r2SCAN-D4//ωB97X-D3(BJ) predicts that the dissociative (e,2e) reaction of gas-phase SiClBr2 leading to neutral SiBr2 and the Cl⁺ ion (remark: not checked against measurements) has a thermochemical threshold energy at 0 K of 16.16 eV. B2GP-PLYP-D3(BJ)//ωB97X-D3(BJ) gives the gas-phase dissociative ionization e⁻ + Ru(allyl)Br(CO) → Ru(allyl)Br⁺ + CO + 2 e⁻ (remark: not checked against measurements; a ground state's spin is unsure) a thermochemical threshold energy at 0 K of 10.31 eV.